We ran r²SCAN on diffusion of the pair of substitutional Sb and a vacancy on Si sites along the Σ11 (113)[1-10] symmetric tilt grain boundary in fluorite CoSi2 (remark: not checked against measurements) and found that its defect formation energy at the boundary minus that of the same defect in bulk CoSi2 is -2.46 eV.